We ran PBEsol on In2ScGaN4 (space group R3m) and found that its lowest optical phonon at the zone centre (negative if imaginary) is 90.95 cm⁻¹, its mean lattice thermal conductivity at 300 K is 3.908 W/(m K), its lattice thermal conductivity across the c axis at 300 K is 4.375 W/(m K) and its mean lattice thermal conductivity at 300 K with a single isotope of each element is 3.914 W/(m K).

When In2GaAlSbAs2P (space group Cm) is calculated with r²SCAN, the mean distance from As to its 4 nearest neighbours is 2.547 Å and the mean distance from Sb to its 4 nearest neighbours is 2.699 Å.